Calculations on GaYb₃C [Pm3̄m] with r²SCAN yield a mean Bader basin volume (Yb) of 17.8 Å³, a mean Bader basin volume (Ga) of 40.3 Å³ and a mean Bader basin volume (C) of 17.8 Å³.
Calculations on Tl2HgSiF6 [C2/m] with r²SCAN yield a nearest neighbours (Si–F) of 1.70 Å, a nearest neighbours (Tl–F) of 2.70 Å and a nearest neighbours (Hg–F) of 3.23 Å.
With r2SCAN+rVV10, we obtain for C₁₇H₁₉ClO [P1̄] a distance to the next valence band of 0.00 eV.
Calculations on La2FeB10 [Pbam] with r²SCAN yield a nearest neighbours (B–B) of 1.71 Å, a nearest neighbours (Fe–B) of 2.13 Å and a nearest neighbours (La–B) of 2.92 Å.
With r2SCAN+rVV10, we obtain for ordered Rb₀.₅K₁.₅Te [P4̄m2] a volume of 46.2 Å³ per atom.
With r2SCAN+rVV10, we obtain for PuNa₃Sb₂Te₆ [C2/m] an energy of formation of -0.81 eV per atom.
Calculations on ordered KBr₀.₂₅Cl₀.₇₅ [Cmmm] with r2SCAN+rVV10 yield a mean electron mass of 0.43 electron masses.
With r²SCAN, we obtain for GaNbO4 [Pnc2] an electrons per atom (filled shells, Ga 4s) of 0.5, a band centre from the valence band top (filled shells, Ga 4s) of -5.77 eV, an electrons per atom (filled shells, Ga 4p) of 0.7, a band centre from the valence band top (filled shells, Ga 4p) of -3.83 eV, an electrons per atom (filled shells, Nb 4d) of 2.5 and a band centre from the valence band top (filled shells, Nb 4d) of -3.83 eV.
Calculations on CsAgPuSeS2 [P21/m] with r2SCAN+rVV10 yield a sizes of spin moments (with spin-orbit coupling, Pu) of 3.93 μB and a net spin moment (with spin-orbit coupling) of 3.88 μB per formula unit.
With r²SCAN, we obtain for InRb₄SbBr₁₂ [P4/mmm] a r2SCAN gap without the coupling of 0.38 eV.
With r²SCAN, we obtain for ErCuP2 [Pnma] a volume of 16.6 Å³ per atom.
With r²SCAN, we obtain for ordered Rb₀.₅K₀.₅F₃ [C2/m] an electron density of states mass of 5.9 m_e, an effective density of conduction states at 300 K of 3.6e+20 per cm³, a distance to the next conduction band of its spin of 0.00 eV, a distance to the conduction bottom of the other spin of 0.38 eV, a hole mass of 0.29 m_e and a hole density of states mass of 6.8 m_e.
Calculations on Mn3Ru3ZnP4 [P-6m2] with r²SCAN yield a mean Bader basin volume (Mn) of 10.0 Å³, a mean Bader basin volume (Ru) of 15.3 Å³, a mean Bader basin volume (Zn) of 11.6 Å³ and a mean Bader basin volume (P) of 14.8 Å³.
Calculations on ZnPd₇ [I4/mmm] with r²SCAN yield an elastic constant (C11) of 213 GPa, an elastic constant (C12) of 165 GPa, an elastic constant (C13) of 159 GPa, an elastic constant (C33) of 217 GPa, an elastic constant (C44) of 74.0 GPa and an elastic constant (C66) of 74.4 GPa.
Calculations on NiTiSb [F4̄3m] with r²SCAN yield an interband ε2 (3 eV) of 20 and an interband ε2 (5 eV) of 8.9.
With r²SCAN, we obtain for W₁₄NbZr [Cmmm] a colour CIELAB (L*) of 79, a colour CIELAB (a*) of 2, a colour CIELAB (b*) of 3 and a colour CIELAB (C*) of 3.